* AlAs (space group F-43m), (111)[-1-12] shear loading, all other σij = 0: r²SCAN bond distance r_Al–As (bond with the largest elongation, shear strain 0%) 2.457 Å, bond distance r_Al–As (bond with the largest elongation, shear strain 1.4%) 2.458 Å, bond distance r_Al–As (bond with the largest elongation, shear strain 3.5%) 2.459 Å, bond distance r_Al–As (bond with the largest elongation, shear strain 7%) 2.462 Å, bond distance r_Al–As (bond with the largest elongation, shear strain 10.5%) 2.469 Å, bond distance r_Al–As (bond with the largest elongation, shear strain 14%) 2.479 Å